DFT results

When trigonal PtS2SnTe2 (P3m1) (-1% biaxial strain in the (0001) plane) is calculated with r²SCAN+D3(BJ), the lowest optical phonon at the zone centre (negative if imaginary) is 24.12 cm⁻¹. We ran DFT-PBEsol on cubic Co7Rh (Fm-3m) (on the lattice of RhCu7) and found that its lowest optical phonon at the zone centre (negative if imaginary) is 87.35 cm⁻¹. We ran DFT-HSE06 on trigonal cesium hexachloroplumbate(IV) (P-3m1) and found that its lowest optical phonon at the zone centre (negative if imaginary) is 34.87 cm⁻¹. We ran SevenNet-0+D3(BJ) (machine-learned potential) on high-temperature tetragonal niobium oxyphosphate (+0.8% biaxial strain in the (100) plane) and found that its lowest optical phonon at the zone centre (negative if imaginary) is -31.09 cm⁻¹. We ran PET-OMat-S (machine-learned potential) on cubic F6MoNaTl2 (Fm-3m) (+2% biaxial strain in the (111) plane) and found that its lowest optical phonon at the zone centre (negative if imaginary) is -46.50 cm⁻¹. We ran DFT-PBEsol on Ge3Si (Pmma) (+3% biaxial strain in the (010) plane, other dimensions held) and found that its lowest optical phonon at the zone centre (negative if imaginary) is 65.79 cm⁻¹. We ran DFT-HSE06 on cubic F6FeLa (Fm-3m) and found that its lowest optical phonon at the zone centre (negative if imaginary) is 18.19 cm⁻¹. We ran DFT-PBEsol on monoclinic AsBiLu2O8 (C2) (on the lattice of Lu2BiSbO8) and found that its lowest optical phonon at the zone centre (negative if imaginary) is 89.74 cm⁻¹. We ran PET-OMat-S (machine-learned potential) on tetragonal Cl4MgNaRb (I4mm) and found that its lowest optical phonon at the zone centre (negative if imaginary) is -71.65 cm⁻¹. We ran DFT-PBEsol on tetragonal CuGaHg2Se4 (I-4) (+2.25% shear strain between [110] and [001]) and found that its lowest optical phonon at the zone centre (negative if imaginary) is 29.55 cm⁻¹. When rhombohedral In2N4ScY (R-3m) is calculated with DFT-PBEsol, the lowest optical phonon at the zone centre (negative if imaginary) is 85.26 cm⁻¹, the mean electronic relative permittivity is 9.032 and the long-wavelength refractive index (mean over directions) is 3.005. We ran DFT-r2SCAN on CuScTe2 (I-42d) and found that its lowest optical phonon at the zone centre (negative if imaginary) is 50.01 cm⁻¹.